DFT results

A Ta-on-Sn substitution paired with a Zn-on-Sn substitution in rutile tin dioxide (space group P4_2/mnm) (charge 0, spin 1/2, about Cs symmetry, nucleus: Sn with 6 O at 2.03 to 2.09 Å, 4.82 Å from the atom with the most spin, mean of 2 alike) was studied in hybrid DFT (HSE06) (remark: the isotropic part lacks core polarization), where its principal ¹¹⁹Sn hyperfine value (smallest in size) equals 11.3 MHz, its principal ¹¹⁹Sn hyperfine value (middle in size) equals 13.8 MHz and its principal ¹¹⁹Sn hyperfine value (largest in size) equals 13.9 MHz.